[r²SCAN] interstitial Ga near the interface of amorphous Al2O3 on amorphous InGaZn4O7, 0.2 Å into the amorphous Al2O3 from interface 1, bonded to 4 O at charge +3, bonded to 3 O + 2 Zn at charge +1 (remark: one site in one model; shallow levels aren't counted; includes a wider rearrangement of the stack; the defect moves or rebonds away from this site; its depth differs with its charge): charge state stable throughout the band gap of amorphous InGaZn₄O₇ = 3 e